DFT results

Hf diffusion in fcc Rh (bulk) by r2SCAN (remark: this method missed its lab check) => Em of the substitutional Hf–Rh vacancy pair 1.88 eV